AgBO2 (space group P21/c)
functional: PBEsol
heat of formation: -1.48 eV per atom

Cd6S5Se (space group P3m1)
functional: PBEsol+D3
remark: doubtful: it includes the strain energy of another functional's geometry
heat of formation: -0.65 eV per atom

Li2Y2Mn3O10 (space group I4/mmm)
functional: PBE+U
heat of formation: -2.49 eV per atom

TaSi7C8 (space group R3m)
functional: revPBE
remark: doubtful: it includes the strain energy of another functional's geometry
heat of formation: -0.12 eV per atom